With DFT-r2SCAN, we obtain for the neutral Ru vacancy in Mg2RuCl6 (space group #12) (remark: unsure) a change of the net moment by a vacancy of 0.00 μB.
Calculations on cubic antiperovskite Na3OCl with DFT-r2SCAN yield a formation energy of -1.65 eV/atom.
With DFT-r2SCAN, we obtain for SmTc2Si2 (space group #139) (remark: 4f moments left out; the magnetic order is undecided) a largest atomic moment of 0.43 μB, a magnetisation of 0.14 T, a size of the spin polarisation at Fermi level of 2 % and a lead of parallel spins over the best other order of 2 meV per magnetic atom.
With DFT-r2SCAN, we obtain for Ba4Ag3Si20 (space group Pm-3n) a mean energy of a set of vacancies of 1.88 eV.
When Mg0.5Zn0.5O (alloy) is measured, the band gap is 4.5 eV (film, metastable solid solution). Calculations on MgZnO2 (space group R-3m) with HSEsol yield a theoretical band gap of 4.59 eV.
With DFT-r2SCAN, we obtain for K2LiGdH6 (space group Fm-3m) a density of 2.60 g/cm³, an energy above competing phases of 161 meV/atom and a cohesive energy of 2.45 eV/atom.
Experimentally, InN (P63mc) has a formation enthalpy of -4.8 kcal/mol (298 K). With DFT-HSE06, we obtain for InN (space group F-43m) a formation energy of 0.09 eV/atom.
Calculations on V2B5 (space group C2/m) (no spin) with DFT-r2SCAN yield a formation energy of -0.63 eV/atom.